Calculated properties

wurtzite aluminum nitride (space group P63mc, no. 186), B_{Al}-V_{Al} associate, charge -2, spin 1/2, about C1 symmetry, nucleus: Al with 4 N at 1.88 to 1.90 Å, 4.65 Å from the atom with the most spin
functional: DD-PBE0 on HSE06 geometries
aluminum-27 nuclear quadrupole coupling eQV_zz/h: 2.15 MHz
spin density integrated over the atom's Voronoi cell: 0.003 electrons

β-gallium(III) oxide (space group C2/m, no. 12), Al_{Ga}-O_{i} associate, charge +1, spin 1/2, on the Ga site with 6 O at a mean 2.00 Å, about C1 symmetry, nucleus: Al with 6 O at 1.84 to 1.98 Å, part of the defect, 1.91 Å from the atom with the most spin
functional: r2SCAN on HSE06 geometries
aluminum-27 nuclear quadrupole coupling eQV_zz/h: -2.47 MHz
spin density integrated over the atom's Voronoi cell: -0.001 electrons

theta-aluminum oxide, point defect V_{Al}, charge -1, spin 1, on the Al site with 4 O at a mean 1.77 Å, about C2h symmetry, nucleus: Al with 4 O at 1.75 to 1.80 Å, 3.12 Å from the atom with the most spin, mean of 4 alike
functional: PBEsol on HSE06 geometries
aluminum-27 nuclear quadrupole coupling eQV_zz/h: 5.72 MHz
spin density integrated over the atom's Voronoi cell: -0.001 electrons

β-silicon nitride, Al_{Si}-C_{N} associate, charge +1, spin 1/2, on the N site with 3 Si at a mean 1.73 Å, about C1 symmetry, nucleus: Al with 3 N at 1.78 to 1.79 Å and 1 C at 2.26 Å, part of the defect, 2.26 Å from the atom with the most spin
functional: DD-PBE0 on HSE06 geometries
aluminum-27 nuclear quadrupole coupling eQV_zz/h: 22.4 MHz
spin density integrated over the atom's Voronoi cell: 0.065 electrons

Si2N2O (disilicon dinitride oxide) (space group Cmc21, no. 36), Al_{Si}-V_{O} associate, charge 0, spin 1/2, about C1 symmetry, nucleus: Al with 3 N at 1.79 to 1.80 Å, part of the defect, 3.14 Å from the atom with the most spin
functional: DD-PBE0 on HSE06 geometries
remark: this charge is never the stable one
aluminum-27 nuclear quadrupole coupling eQV_zz/h: 21.6 MHz
spin density integrated over the atom's Voronoi cell: 0.202 electrons

monoclinic HfO2 (space group P21/c), Al on Hf's site next to interstitial H, charge -1, spin 1/2, about C1 symmetry, nucleus: Al with 6 O at 1.87 to 2.13 Å, part of the defect, 4.24 Å from the atom with the most spin
functional: DFT-HSE06
remark: this charge is never the stable one
aluminum-27 nuclear quadrupole coupling eQV_zz/h: 6.04 MHz
electric field gradient asymmetry parameter: 0.67
spin density integrated over the atom's Voronoi cell: 0.000 electrons

alpha-quartz silicon dioxide (space group P3221, no. 154), Al_{Si}-B_{Si} associate, charge -1, spin 1/2, about C1 symmetry, nucleus: Al with 4 O at 1.70 to 1.84 Å, part of the defect, 1.84 Å from the atom with the most spin
functional: DFT-HSE06
remark: HSE06, which gave the structure, may spread the hole too far
aluminum-27 nuclear quadrupole coupling eQV_zz/h: 9.24 MHz
electric field gradient asymmetry parameter: 0.32
spin density integrated over the atom's Voronoi cell: -0.003 electrons
spin-up minus spin-down s occupation in the atom's PAW sphere: -0.003 electrons
net p-electron spin within the atom's projector augmented-wave sphere: -0.005 electrons
d contribution to the site's PAW-sphere spin magnetisation: 0.001 electrons

monoclinic zirconium dioxide (space group P21/c, no. 14), point defect Al_{Zr}, charge 0, spin 1/2, about C1 symmetry, nucleus: Al with 6 O at 1.86 to 2.11 Å, part of the defect, 2.11 Å from the atom with the most spin
functional: DFT-HSE06
remark: a lower, rearranged state exists
aluminum-27 nuclear quadrupole coupling eQV_zz/h: 6.42 MHz
electric field gradient asymmetry parameter: 0.61
spin density integrated over the atom's Voronoi cell: -0.007 electrons
spin-up minus spin-down s occupation in the atom's PAW sphere: -0.002 electrons
net p-electron spin within the atom's projector augmented-wave sphere: -0.003 electrons
d contribution to the site's PAW-sphere spin magnetisation: -0.001 electrons